Computed values

Calculations on the (100) surface of Ga3Al2As2Sb3 in I-4m2 (4.2 Å film) with HSE06 yield a nearest-neighbor distance averaged over all atoms of 2.496 Å and a shortest interatomic distance of 2.385 Å.
Calculations on Cs₄PtO₄ (001) in I4/m, no. 87 (8.8 Å film) with r²SCAN yield a nearest-neighbor distance averaged over all atoms of 2.275 Å, a film thickness t from the outermost nuclear positions of 6.117 Å and a shortest interatomic distance of 1.943 Å.
Calculations on NiAlNO (101) in P4/nmm, no. 129 (15.6 Å film) with r²SCAN yield a nearest-neighbor distance averaged over all atoms of 1.866 Å, a film thickness t from the outermost nuclear positions of 13.69 Å and a shortest interatomic distance of 1.830 Å.
With r²SCAN, we obtain for the (101) surface of IrCo4 in I4/m (8.9 Å film) a nearest-neighbor distance averaged over all atoms of 2.431 Å, a film thickness t from the outermost nuclear positions of 8.137 Å and a shortest interatomic distance of 2.399 Å.